Calculated properties

[HISS] rutile O₂Sn (space group P4₂/mnm), calcium at the tin position (Ca_Sn), N↑ − N↓ equivalent to 3 μB at q = +1 and 2 μB at q = 0 (remark: the spin is unsure; from an extrapolated curve; such barriers missed their lab check, and real ones can be far lower): classical capture barrier from the configuration-coordinate curves (electron capture at charge +1) = 0.53 eV